When AlSnCu (Ima2, No. 46) is calculated with r2SCAN, the computed Eg is 0.00 eV.
When 2H-YCuO2 (-0.8% uniaxial strain parallel to [0001]) is calculated with PBEsol, the computed Eg is 2.59 eV. As measured, unstrained YCuO2 (phase not stated) has an optical gap of 3.5 eV.